When the reaction Co(C5H5)(CO)* + H2 → CoH(C5H5)(CO)* + H* (with that H on an atom that held the fragment) on amorphous Si3N4 with 4.3 NH2 and 4.3 NH per nm², carrying the product of CoCp(CO)2 → Co(C5H5)(CO)* + CO (1.16 nm² cell) is calculated with r2SCAN+rVV10 (remark: not checked against measurements; a spin crossing wasn't calculated; from a constrained structure, not a true saddle; its edge-sharing tetrahedra may be unusually reactive; its electronic state is in doubt; one patch of a glass that a learned potential made; the precursor's own reaction is doubtful; the slab has a lower form), the activation energy Ea referenced to the adsorbed state is 0.38 eV and the energy of the transition state with respect to the separated reactants is 0.27 eV. When the reaction MoF6 → MoF5* + F* (with one of the surface's O pulled off it and onto the Mo) on a-InGaZnO4 with a surface OH coverage of 6.9 per nm² (1.16 nm² cell) is calculated with HSE06-D3(BJ)//r2SCAN+rVV10 (remark: r2SCAN+rVV10 missed its lab check on barriers; a lower, reacted state exists; an approximate top, which may be no true saddle; includes a rearrangement of the surface; one patch of a glass that a learned potential made; other bonds change too; the saddle covers only part of the step; the saddle may be that of another motion; the slab has a lower form), the activation energy Ea referenced to the adsorbed state is -0.13 eV. When the reaction MoCl5 → MoCl4* + Cl* at a full inhibitor layer of butanethiol (bound by BuSH → C4H9S* + ½ H2; 6.5 per nm²) on clean (110)-oriented NiAl surface (0.92 nm² cell) is calculated with optB88-vdW//r2SCAN+rVV10 (remark: not checked against measurements; a higher saddle may lie on the way; a surface atom is drawn up, over an unknown barrier; an unconfirmed saddle; the adsorbed precursor is ionized, so this holds only at about one per cell; the inhibitors move aside, over an unknown barrier), the activation energy Ea referenced to the adsorbed state is 1.61 eV. When the reaction C4H3S* + H2O → thiophene + OH* at a full inhibitor layer of thiophene (bound by thiophene → C4H3S* + ½ H2; 4.7 per nm²) on clean (111) surface of copper (1.48 nm² cell) is calculated with RPBE//r2SCAN+rVV10 (remark: r2SCAN+rVV10 missed its lab check on layers' densities and losses; a higher saddle may lie on the way; includes a rearrangement of the surface; other bonds change too; the reference surface relaxed to a lower form; the surface rearranged as it relaxed), the activation energy Ea referenced to the adsorbed state is 1.36 eV.